Computed values

[PBEsol] alpha-cristobalite SiO2 (101) surface carrying 4.9 × 10¹⁴ single silanols/cm², band of the antisymmetric Mo-Cl stretch of Cl bonded to Mo (the higher in wavenumber of 2 such; one mode per cell) at the reacting site before the step O-MoCl4* + AlEt3 → O-MoEtCl3* + AlEt2Cl (earlier: MoCl5 binds at O-H and loses Cl as HCl), lateral cell size 1.6 nm² (remark: such values missed their lab check in r2SCAN+rVV10): harmonic normal-mode frequency = 435 cm⁻¹